Simulation summary

o-HfO<sub>2</sub> (Pca2_1) anion-doped with Se on 6.25% of the anion sublattice, no external stress, supercell composition Hf<sub>32</sub>O<sub>60</sub>Se<sub>4</sub>; r²SCAN+rVV10; average Born effective charge of Hf 5.21 e; average Born effective charge of O -2.66 e; average Born effective charge of Se -1.78 e